Compound; Symmetry; Case; Theory; Result
Ge2C; I-4m2, no. 119; -; GFN1-xTB (tight binding); near-Fermi-level density of states (DOS, window half-width ≈ 0.2 eV) 0.041 states/eV per atom
SrAg2Ga; R-3m, no. 166; uniaxially strained by +1.6% along [1-100]; r2SCAN+D3(BJ)-ATM; "near-Fermi-level density of states (DOS, window half-width ≈ 0.2 eV) 0.469 states/eV per atom; mean carrier speed at the Fermi energy 7.008 10⁵ m/s; E_strained − E_unstrained 1.395 meV/atom; σ_uniaxial (tensile > 0) 1.221 GPa"
TaNiRhZn; I-4m2, no. 119; at the lattice parameters of TaIrRhZn; LDA (VWN); "near-Fermi-level density of states (DOS, window half-width ≈ 0.2 eV) 0.891 states/eV per atom; mean carrier speed at the Fermi energy 1.997 10⁵ m/s; max. atomic spin moment ms 0.000 μ_B"
D022 VNi3; -; (001) in-plane biaxial strain of -1.5%; r²SCAN; "near-Fermi-level density of states (DOS, window half-width ≈ 0.2 eV) 0.638 states/eV per atom; mean carrier speed at the Fermi energy 2.948 10⁵ m/s; E_strained − E_unstrained 5.398 meV/atom; half-trace of the in-plane stress tensor (compression negative) -5.300 GPa"
Ag2AuIn; P4/mmm, no. 123; at the lattice parameters of Pd2AuIn; LDA (VWN); "near-Fermi-level density of states (DOS, window half-width ≈ 0.2 eV) 0.267 states/eV per atom; mean carrier speed at the Fermi energy 12.03 10⁵ m/s"
BaSrCu3O5; Amm2, no. 38; (001) in-plane biaxial strain of -2%; MS1; near-Fermi-level density of states (DOS, window half-width ≈ 0.2 eV) 0.309 states/eV per atom
FePt2Ni; P4/mmm, no. 123; -; GGA-PBEsol; "near-Fermi-level density of states (DOS, window half-width ≈ 0.2 eV) 0.890 states/eV per atom; mean carrier speed at the Fermi energy 3.246 10⁵ m/s; spin polarisation in the vicinity of the Fermi level -54.51 %; max. atomic spin moment ms 3.167 μ_B"
ytterbium oxide chloride (YbOCl); R-3m, no. 166; external pressure of 2 GPa; rVV10; near-Fermi-level density of states (DOS, window half-width ≈ 0.2 eV) 3.920 states/eV per atom
LaP2O4I; P4/mmm; -; r²SCAN; near-Fermi-level density of states (DOS, window half-width ≈ 0.2 eV) 0.264 states/eV per atom
ZrGa2; P6/mmm, no. 191; -; LDA; near-Fermi-level density of states (DOS, window half-width ≈ 0.2 eV) 0.177 states/eV per atom
FeCo2AlC; P4/mmm; +2% biaxial strain in the (100) plane, other dimensions held; HSE06; "near-Fermi-level density of states (DOS, window half-width ≈ 0.2 eV) 0.079 states/eV per atom; spin polarisation in the vicinity of the Fermi level 54.04 %; max. atomic spin moment ms 2.657 μ_B"
Ti2Co2Cu; Immm, no. 71; at the lattice parameters of Ti2Co2Al; LDA; near-Fermi-level density of states (DOS, window half-width ≈ 0.2 eV) 1.106 states/eV per atom
Mg4IrAuSn2; P-6m2, no. 187; -; optB88-vdW; near-Fermi-level density of states (DOS, window half-width ≈ 0.2 eV) 0.259 states/eV per atom
MgY2ScAs; P4/mmm, no. 123; -; HISS; "near-Fermi-level density of states (DOS, window half-width ≈ 0.2 eV) 0.670 states/eV per atom; modulus of rigidity (Hill average) 38.87 GPa; Young's modulus (Voigt–Reuss–Hill average) 95.47 GPa; C11 146.1 GPa; C12 9.50 GPa; C13 18.68 GPa"
PtNi5; P-6m2; +0.75% biaxial strain in the (0001) plane; r²SCAN; "near-Fermi-level density of states (DOS, window half-width ≈ 0.2 eV) 1.388 states/eV per atom; spin polarisation in the vicinity of the Fermi level -77.61 %; max. atomic spin moment ms 0.859 μ_B; E_strained − E_unstrained 1.825 meV/atom; half-trace of the in-plane stress tensor (compression negative) 2.980 GPa"
fluorite-type PtAl2; Fm-3m; -; OFR2; "near-Fermi-level density of states (DOS, window half-width ≈ 0.2 eV) 0.396 states/eV per atom; mean carrier speed at the Fermi energy 9.855 10⁵ m/s"